{"compound": "LaZrIn2", "space_group": "P4/mmm, #123", "method": "r2SCAN", "La 5d projected DOS at the Fermi level (states/eV per La atom)": 0.75, "La 4f projected DOS at the Fermi level (states/eV per La atom)": 0.15, "Zr 4d projected DOS at the Fermi level (states/eV per Zr atom)": 1.42, "In 5s projected DOS at the Fermi level (states/eV per In atom)": 0.035, "In 5p projected DOS at the Fermi level (states/eV per In atom)": 0.28}
{"compound": "CaPt6Al12", "space_group": "R-3m, #166", "method": "r2SCAN", "Ca 3d projected DOS at the Fermi level (states/eV per Ca atom)": 0.099, "Pt 5d projected DOS at the Fermi level (states/eV per Pt atom)": 0.079, "Al 3p projected DOS at the Fermi level (states/eV per Al atom)": 0.13}